Calculated properties

When the band of the rock of BH2 bonded to two Ge (one mode per cell) at the reacting site after the step BH3(g) → BH2* + H* (at the two atoms of one dimer (bare Ge and bare Ge)) on clean, 2×1-reconstructed (001) face of silicon (simulation cell of 2.4 nm²) is calculated with r²SCAN+rVV10 (remark: not checked against measurements; the product may have lower forms), the infrared intensity (per cell, field normal to the surface) is 0.0 km/mol.
We ran hybrid DFT (HSE06) on intact Si–Si bond close to the Si<sub>4</sub>O<sub>5</sub>N<sub>2</sub>/Si(001) interface (1.0 Å into the Si from interface 1, total charge 0, reaction: Si-Si + H2S → Si-SH + H-Si) (remark: one path at one site in one model; not checked against measurements) and found that its forward barrier is 1.79 eV, its reverse barrier is 1.09 eV and its reaction energy (final less initial state) is 0.71 eV.
We ran PBEsol ΔSCF on r²SCAN+rVV10 geometries on a surface O atom (bonded to Ga, and to Si of the adsorbate; 1.2 Å above the adsorbate-free surface's top heavy atom) beside reacted Si2Cl6 (split into Cl4Si2 (on O) and 2 × Cl (on Ga)) on bare β-Ga2O3(010) (coverage 0.73 per nm²) (remark: its lab check passed, but had no case like this; the surface is metastable, as it has a lower form; other products may be lower) and found that its core-level O 1s binding energy (from the vacuum level of the adsorbate-free surface, calibrated to one measured line) is 536.60 eV and its core-level O 1s binding-energy shift (relative to the substrate's own line) is 0.17 eV.
When a Si atom (in a molecule with no bond to the surface; bonded to O and 3 C) of intact adsorbed SiMe3(OH) on SiO<sub>2</sub> (amorphous, 4.1 surface OH per nm²) (0.69 nm⁻² coverage) is calculated with PBEsol ΔSCF on r²SCAN+rVV10 geometries (remark: its lab check passed, but had no case like this; one small patch, and a learned potential made the glass; the surface is metastable, as it has a lower form), the core-level Si 2p3/2 binding energy (from the vacuum level of the adsorbate-free surface, calibrated to one measured line) is 106.12 eV and the core-level Si 2p3/2 binding-energy shift (relative to the substrate's own line) is -2.47 eV.
We ran r²SCAN with HSE06 band edges on the Be<sub>Zn</sub> defect in orthorhombic ordered Mg<sub>0.5</sub>Zn<sub>0.5</sub>O (Pmc2<sub>1</sub>) (atomically ordered alloy) and found that its highest stable charge is 1 e and its lowest stable charge is 0.00 e.
When neutral aqueous hydrolysis of SiF<sub>3</sub>–OSiH<sub>3</sub> (a cluster mimicking SiO<sub>2</sub>) at the Si–O bond (associative reaction in pure water with 4 more waters included explicitly) is calculated with ωB97M-V/SMD//B3LYP-D4 (remark: this method missed its lab check), the Gibbs energy barrier at 25 °C (largest rise from the reactants or any minimum reached first) is 32.4 kJ/mol and the log10 of the Eyring rate per bond in s⁻¹ (25 °C, in pure water) is 7.1.
When an F atom (bonded to Si of the surface; F-surface Si 1.63 Å) of reacted SF6 (split into F4S (with no bond to the surface) and 2 × F (on Si)) on Si<sub>0.5</sub>Ge<sub>0.5</sub>(100) with OH and H coadsorbed at the Si and Ge sites, respectively, of every dimer, on alternate sides of the row (0.82 nm⁻² coverage) is calculated with r²SCAN ΔSCF on r²SCAN+rVV10 geometries (remark: its lab check passed, but had no case like this; one random arrangement of the alloy; other products may be lower), the core-level F 1s binding energy (from the vacuum level of the adsorbate-free surface, calibrated to one measured line) is 690.20 eV.
We ran hybrid DFT (HSE06) on O on N's site next to a vacancy of N in wurtzite GaN (P63mc) (net spin 1 μB at charge +1 and 0 μB at charge 0) and found that its transition level above valence band (+1/0) is 2.54 eV and its transition level below conduction band (+1/0) is 0.67 eV.
When N<sub>2</sub>H<sub>4</sub>* → NH<sub>2</sub>NH* + H* on Ir(111) precovered with 1.9 hfac nm⁻² (1.61 nm² cell, hfac: hexafluoroacetylacetonate) is calculated with optB88-vdW//rev-vdW-DF2 (remark: not checked against measurements), the reaction energy (each species adsorbed separately) is 0.13 eV.
We ran r²SCAN on r²SCAN+rVV10 geometries on a surface Hf atom (bonded to 5 O and N, and to Cl of the adsorbate; 1.2 Å below the adsorbate-free surface's top heavy atom) beside intact adsorbed MoO2Cl2 on aminated monoclinic HfO2(001), with 3.8 bridging NH2 and 3.8 bridging OH per nm² (coverage 0.95 per nm²) (remark: the surface is metastable, as it has a lower form) and found that its Bader charge of Hf (ground state) is 2.61 e and its Bader charge of Hf (with the core hole, counting its charge) is 2.73 e.
When a 4-cation-layer (0001) free-standing slab of La<sub>2</sub>O<sub>3</sub> in the hexagonal P-3m1 phase (each face with 1 O swapped for 2 F apiece per 53 Å² cell, 2 × 2 lateral supercell, indexing cell 3.9 × 3.9 × 6.1 Å) is calculated with r²SCAN+rVV10 (remark: not checked against measurements; it may have no barrier to the lower form; only metastable; the k-mesh can miss a band edge), the ionisation energy (face with the higher vacuum level) is 5.74 eV, the ionisation energy (face with the lower vacuum level) is 5.67 eV, the electron affinity (face with the higher vacuum level) is 1.65 eV, the electron affinity (face with the lower vacuum level) is 1.58 eV and the theoretical band gap (counting any surface states) is 4.1 eV.
We ran LAK on r²SCAN geometries on an In atom (bonded to 6 O at 2.10 to 2.28 Å) (the higher in coupling of 2 such) in amorphous form of In<sub>2</sub>O<sub>3</sub> (no defects, quench #7) (remark: such values missed their lab check, which had only other elements; a learned potential made the glass) and found that its quadrupole coupling C_Q of ¹¹⁵In is -130 MHz.
When Mg<sub>Al</sub>-Zn<sub>Al</sub> in α-aluminum(III) oxide (R-3c) (lowest-energy configuration for each charge state) is calculated with DFT (r2SCAN) (remark: the supercell may bias an open shell's anisotropy; not checked against measurements), the lowest principal value of the elastic dipole (positive if it expands the crystal) (charge +1, Fermi level at the valence band top) is 9.9 eV, the middle principal value of the elastic dipole (positive if it expands the crystal) (charge +1, Fermi level at the valence band top) is 12.6 eV and the highest principal value of the elastic dipole (positive if it expands the crystal) (charge +1, Fermi level at the valence band top) is 17.5 eV.
We ran r²SCAN on HSE06 geometries on Al<sub>Ge</sub>-Hf<sub>Ge</sub> in quartz-type germanium(IV) oxide (charge 0, spin 1/2, about C1 symmetry, nucleus: Ge with 4 O at 1.73 to 1.75 Å, 3.62 Å from the atom with the most spin) (remark: HSE06, which gave the structure, may spread the hole too far; the sign means little, as η is near 1) and found that its quadrupole coupling eQVzz/h of ⁷³Ge is 10.7 MHz.
We ran hybrid DFT (HSE06) on the Cr<sub>Ti</sub> defect in anatase titanium(IV) oxide (I4<sub>1</sub>/amd) (M<sub>tot</sub> = 1 μ_B at q = +1, M<sub>tot</sub> = 2 μ_B at q = 0) (remark: such barriers missed their lab check, and real ones can be far lower) and found that its classical capture barrier from the configuration-coordinate curves (electron capture at charge +1) is 0.31 eV and its Marcus capture barrier (electron capture at charge +1) is 0.34 eV.
When the reaction Co(tmeda)Cl2(g) + 3 Al(C2H5)3(g) → CoAl(s) + 2 AlCl(g) + 11 C2H4(g) + 2 HCN(g) + 15/2 H2(g) (tmeda: tetramethylethylenediamine) is calculated with r²SCAN+rVV10//rev-vdW-DF2 (remark: this method missed its lab check, putting depositions too far uphill), the electronic reaction energy is 16.76 eV, the reaction free energy with each gas at 1 bar (200 °C) is 2.30 eV, the reaction free energy with each gas at 1 bar (300 °C) is -0.22 eV and the reaction free energy with each gas at 1 bar (400 °C) is -2.73 eV.
We ran LAK ΔSCF on r²SCAN geometries on a Ga atom (neighbours O at 1.80, 1.83 and 1.93 Å; H at 1.62 Å; nearest metal Ga at 3.08 Å; 1.62 Å from the defect) at an O vacancy holding one H (charge +1; as H on metal; the missing O was bonded to 1 In, 2 Ga and 1 Zn; nearest metals Ga at 1.8 Å, Zn at 2.1 Å, Ga at 2.3 Å, In at 2.4 Å and Ga at 3.5 Å) in a-In–Ga–Zn–O with cation ratio In:Ga:Zn = 1:4:1 (remark: not checked against measurements; a learned potential made the glass; without the cell's charged background, about 0.2 eV higher per unit of positive charge) and found that its core-level Ga 2p binding-energy shift (relative to its element's mean in the defect-free film) is 0.21 eV.
We ran r²SCAN+rVV10 on a Ge•(O₂Ge) dangling bond near the Ge(001)/GeO<sub>2</sub> boundary in interface model 2 (1.1 Å into the amorphous GeO2 from interface 1, total charge 0, reaction: Ge• + HCl → Ge-Cl + H) (remark: one path at one site in one model; the released atom ends up bonded, not free; may include a change elsewhere in the stack; not checked against measurements) and found that its energy of the transition state relative to the neutral dangling bond alone and HCl in the gas is 0.12 eV.
We ran DFT (r2SCAN) on a Zn atom (neighbours O at 1.92, 1.97 and 1.98 Å; H at 1.66 Å; nearest metal Zn at 2.52 Å; 1.66 Å from the defect) at interstitial H (charge -1; as H on metal; nearest metals Zn at 1.7 Å, Zn at 1.7 Å, Ga at 2.9 Å, Zn at 3.2 Å and Zn at 3.2 Å) in amorphous Ga-Zn mixed oxide with a molar Ga-to-Zn ratio of 1:5 (remark: such values missed their lab check; a learned potential made the glass; usually not the lowest form at this charge) and found that its quadrupole coupling C_Q of ⁶⁷Zn is -15.0 MHz and its field-gradient asymmetry η is 0.79.
We ran hybrid DFT (HSE06) on the Ti<sub>Mg</sub> defect in B1 magnesium monoxide (M<sub>tot</sub> = 0 μ_B at q = +2, M<sub>tot</sub> = 1 μ_B at q = +1) (remark: such values missed their lab check) and found that its relaxation energy (charge +2, from the geometry of charge +1) is 1.28 eV, its Huang Rhys factor (charge +2, from the geometry of charge +1) is 16, its effective phonon energy (charge +2, along the +2/+1 configuration coordinate) is 77 meV, its relaxation energy (charge +1, from the geometry of charge +2) is 1.31 eV, its Huang Rhys factor (charge +1, from the geometry of charge +2) is 17 and its effective phonon energy (charge +1, along the +2/+1 configuration coordinate) is 75 meV.
When the V<sub>Si</sub> defect in zircon (ZrSiO<sub>4</sub>) (M<sub>tot</sub> = 0 μ_B at q = -2, M<sub>tot</sub> = 1 μ_B at q = -3, metastable state at q = -2) is calculated with DD-r²SCAN (remark: one charge is never the lowest (negative U)), the transition level above valence band (-2/-3) is 2.53 eV and the transition level below conduction band (-2/-3) is 5.15 eV.
When a surface Al atom (bonded to 3 N and F; 1.8 Å below the adsorbate-free surface's top heavy atom) beside intact adsorbed WF6 on AlN(0001) slab with three F adatoms per four first-layer Al atoms (1.00 nm⁻² coverage) is calculated with r²SCAN ΔSCF on r²SCAN+rVV10 geometries (remark: its lab check passed, but had no case like this; the slab has an unscreened polarization field; the slab's own field lowers the top's lines by roughly 0.55 eV against the substrate's; its calibration, in a metal, may not carry over; a bond of the surface opens), the core-level Al 2p3/2 binding energy (from the vacuum level of the adsorbate-free surface, calibrated to one measured line) is 80.93 eV.
When Ag<sub>Zn</sub>-H<sub>i</sub> in zinc-blende ZnS (F-43m) (lowest-energy configuration for each charge state) is calculated with hybrid DFT (HSE06) (remark: the pair may not be bound; not checked against measurements), the change in formation energy at a hydrostatic volume change of -1.5% (charge -2, Fermi level at the valence band top) is 90 meV, the change in formation energy at a hydrostatic volume change of +1.5% (charge -2, Fermi level at the valence band top) is -96 meV, the change in formation energy at -2% biaxial strain in the (001) plane in the most favourable orientation (charge -2, Fermi level at the valence band top) is -21 meV, the change in formation energy at +2% biaxial strain in the (001) plane in the most favourable orientation (charge -2, Fermi level at the valence band top) is -298 meV, the change in formation energy at -1% strain under uniaxial stress along [110] in the most favourable orientation (charge -2, Fermi level at the valence band top) is -74 meV and the change in formation energy at +1% strain under uniaxial stress along [110] in the most favourable orientation (charge -2, Fermi level at the valence band top) is -90 meV.
When Si<sub>3</sub>H<sub>8</sub>* ⟶ SiH<sub>3</sub>SiH<sub>2</sub>SiH<sub>2</sub>* + H* on a 5.1 nm⁻² F-precovered, Si-terminated PtSi(011) surface (b < a < c) (A = 1.58 nm²) is calculated with harmonic transition-state theory on rev-vdW-DF2 (remark: this method missed its lab check on clean surfaces' barriers), the log10 of the backward rate constant in s⁻¹ (300 °C, per site at unit coverages) is 9.4.
When a bilayer of H-WSeTe (Te-W-Se from the bottom) on H-WSeTe (Se-W-Te from the bottom) sliding from AbA BcB to AbA CaC stacking (stacking written from the bottom layer up, anion sites capitalized) is calculated with optB86b-vdW (remark: not checked against measurements; sensitive to the choice of valence shells), the energy of a shear domain wall (Frenkel-Kontorova model) is 0.911 eV/nm, the energy of a tensile domain wall (Frenkel-Kontorova model) is 1.409 eV/nm and the width of a tensile domain wall (Frenkel-Kontorova model) is 6.31 nm.
When atomic N adsorbed on bare β-Si<sub>3</sub>N<sub>4</sub>(10-10) (adsorbate density 0.76 nm^-2) is calculated with r²SCAN+rVV10 (remark: not checked against measurements; a bond of the surface opens), the adsorption energy (negative if bound) is -4.20 eV and the adsorption energy (against half a free N2 molecule) is 0.59 eV.
When F on O's site next to La on Hf's site in HfZrO4 (Pc) (polar orthorhombic phase, Hf and Zr in alternate (001) planes, charge -2, on the O site with 2 Zr at 2.04 to 2.16 Å and 1 Hf at 2.13 Å, atom: Zr with 6 O at 2.10 to 2.54 Å and 1 F at 2.17 Å, 2.2 Å from the defect) is calculated with DFT (r2SCAN), the Bader charge of Zr (ground state) is 2.19 e and the change in the Bader charge of Zr (from the perfect crystal) is -0.48 e.
We ran r²SCAN+rVV10 on an MFM capacitor at 0 V (ferroelectric: tetragonal P4mm KNbO<sub>3</sub> (001), both electrodes: Fe (001)) (17 cation planes thick, ending in NbO2, bcc Fe strained to fit the film, abrupt single-domain model, at the interface that the polarization points away from) (remark: not checked against measurements) and found that its areal density of contacts from the film's O to the electrode's Fe is 12.7 per nm², its shortest length of contacts from the film's O to the electrode's Fe is 1.96 Å, its mean length of contacts from the film's O to the electrode's Fe is 1.96 Å, its areal density of contacts from the film's Nb to the electrode's Fe is 31.7 per nm², its shortest length of contacts from the film's Nb to the electrode's Fe is 2.83 Å and its mean length of contacts from the film's Nb to the electrode's Fe is 2.95 Å.
We ran rev-vdW-DF2 on the reaction Ru(C2H4)Cp(CO)2* → RuCp(CO)2* + C2H4* on Ru(0001) (remark: this method missed its lab check; a ligand is bound by another atom than usual; an adsorbate's ring lies on the surface, and has nearly left its metal; the path may rise further; only an estimate, as no saddle converged) and found that its activation barrier from the adsorbed reactant is 0.54 eV.
When the reaction Ga* + F* + CH3OH(g) → Ga(OCH3)* + HF(g) at a top Ga atom (originally bonded to 6 F) on GaF<sub>3</sub>(01-12) (6-fold coordinated site) (cell area 2.01 nm²) is calculated with ωB97M-V//r²SCAN+rVV10 (remark: not checked against measurements; a state may be metastable), the reaction energy of the ligand's uptake is -0.28 eV.
We ran PW6B95-D3(BJ)//ωB97X-D3(BJ) on WBr5 + SiCl4 → WBr4Cl + SiBrCl3 (gas-phase ligand exchange) (remark: not checked against measurements; strong spin-orbit coupling is left out) and found that its reaction enthalpy at 298 K is 8.6 kJ/mol.
When an O atom (bonded to 2 Ga and 1 Zn; 3.41 Å from the defect) at an O vacancy (charge +2; the missing O was bonded to 2 Ga and 1 Zn; nearest metals Zn at 1.7 Å, Ga at 2.2 Å, Ga at 2.6 Å, Ga at 3.1 Å and Zn at 3.1 Å) in amorphous Ga-Zn mixed oxide with a molar Ga-to-Zn ratio of 2:1 is calculated with DFT (r2SCAN) (remark: not checked against measurements; a learned potential made the glass; includes a lasting rearrangement of the glass; without the cell's charged background, about 0.2 eV higher per unit of positive charge; with the core hole its sign may differ), the initial-state O 1s binding-energy shift (relative to its element's mean in the defect-free film) is -0.15 eV and the initial-state O 1s binding-energy shift (relative to the same atom without the defect) is 0.26 eV.